When KGaSiSeS<sub>3</sub> [P1, No. 1] is calculated with HLE17 (remark: doubtful), the directionally averaged hole effective mass (harmonic mean) is 3.365 mₑ.
We ran N12 on AgAuAl2S4 [I-4] (remark: doubtful) and found that its directionally averaged hole effective mass (harmonic mean) is 0.933 mₑ.